compound & case & theory & remark & adsorption energy (negative if bound) [eV] \\
\hline
PH3 adsorbed on α-quartz SiO2(0001) with 9.7 geminal silanols per nm² & coverage 0.70 per nm², intact & r2SCAN+rVV10 in VASP & this method missed its lab check & -0.25 \\